First-principles data

Crystal & System & Functional & Remark & Typical distance from N to the nearest N [Å] & Typical distance from N to the nearest Ru [Å] & Typical distance from N to the nearest W [Å] & Typical distance from Ru to the nearest Ru [Å] & Typical distance from Ru to the nearest W [Å] & Typical distance from W to the nearest W [Å] \\
\hline
structurally amorphous Ru$_{30}$W$_{45}$N$_{25}$ & quenched from the melt & PBEsol & a learned potential made the glass & 2.65 & 2.13 & 2.01 & 2.61 & 2.56 & 2.73 \\